Within HSE06, Al₂In₃P₂As₃ (space group R3m, no. 160) is found to have a wavenumber of the lowest-lying optical phonon at the Brillouin zone centre (negative if imaginary) of 38.58 1/cm.

Within r2SCAN, the scandium gallium carbide Sc₂GaC (space group R3m, no. 160) is found to have a density of electronic states g(E) within roughly 0.2 eV on either side of the Fermi level of 0.466 states/eV per atom, a Fermi-surface average of vF of 3.410 10⁵ m/s, a Drude ħω_p (rms average over x, y and z) of 3.567 eV, a Drude plasma frequency for light polarized in the basal plane of 4.204 eV, a c-axis Drude plasma frequency of 1.682 eV and a ρ × λ (directional average) of 23.88 10⁻¹⁶ Ω m².